DFT results

Q: What does r2SCAN+rVV10 give for the etch step *PtO + *O → PtO2(g) (the Pt is an adatom, and takes O from the terrace) on Pt(111) with 0.9 O per nm² on its terrace (1.07 nm² cell) (remark: its electronic state is in doubt)?
A: The interatomic Pt-O distance in the activated complex (bond made by the reaction) is 2.38 angstrom, the Pt-O distance at the transition state, a bond that the reaction breaks, shorter of two is 2.03 angstrom, the Pt-O distance at the transition state, a bond that the reaction breaks, longer of two is 2.46 angstrom and the lower bound on the magnitude of the transition-state imaginary frequency is 290 cm^-1.